r²SCAN run on hcp La, relaxed from hcp finished: bulk modulus B = 25 GPa; vs observed: La (dhcp, P63/mmc): bulk modulus = 24.3 GPa
HSE03 run on cubic BaO3Ti, uniaxially strained by -3.6% along [110] finished: computed min. direct gap = 2.831 eV; vs observed: unstrained BaO3Ti (Pm-3m): band gap = 3.41 eV (thermal gap from high-temperature equilibrium conductivity (above 600 C), conductivity minimum vs PO2)
GGA-PBE run on O8TiV2W (P2/m) finished: V/N = 11 A^3/atom
rev-vdW-DF2 run on Mo2SSe3 (Pmn21), under biaxial strain of -1.6% in the (001) plane finished: hole effective mass (harmonic mean over directions) = 1.094 mₑ, E_strain = 7.662 meV atom⁻¹, mean biaxial stress (tension positive) = -3.803 GPa
GGA-PBEsol run on CoIn2Ni (P4/mmm), under biaxial strain of -2.4% in the (001) plane finished: perpendicular strain ε⊥ along the (001) normal = 4.076 %
GW (G₀W₀@LDA) run on IK (Fm-3m), uniaxially strained by -1.5% along [110] finished: computed min. direct gap = 6.020 eV; vs observed: unstrained IK (Fm-3m): band gap = 6.3 eV (direct)
GGA-PBEsol run on Pb2Rh3S2 (R-3m) finished: average DOS within approximately ±0.2 eV of the Fermi level = 0.545 states/eV per atom
r²SCAN run on Au5Co3 (P4mm) (remark: doubtful: it includes the strain energy of another functional's geometry) finished: ΔEf = 0.1 eV/atom
HSE06@PBE run on CdHgS2 (P-4m2) finished: computed min. direct gap = 1.256 eV
SevenNet-0 (machine-learned potential) run on Fe7PdPt8 (Cmmm) finished: V/N = 14 A^3/atom
PET-OMat-S (machine-learned potential) run on Ge2NbNiSi2 (C2) (remark: without LO-TO splitting) finished: highest-frequency Γ mode without LO–TO splitting = 341 cm⁻¹
GGA-PBEsol run on HfO6SnZn2 (R3), under 8 GPa pressure finished: V/N = 11 A^3/atom
AM05 run on Pb2ZrTiO6 (P4mm) finished: computed min. direct gap = 2.061 eV
TPSS run on Ag2GePbTe4 (Ama2), under biaxial strain of -0.8% in the (001) plane finished: hole effective mass (harmonic mean over directions) = 0.193 mₑ, E_strain = 0.509 meV atom⁻¹, mean biaxial stress (tension positive) = -0.312 GPa
GGA-PBEsol run on Ge3N4 (I-43d), +1.2% uniaxial strain along [110] finished: electron effective mass = 0.21 mₑ
SevenNet-0 (machine-learned potential) run on Ge4S5Se3 (Cm) finished: ΔEf = -0.2 eV/atom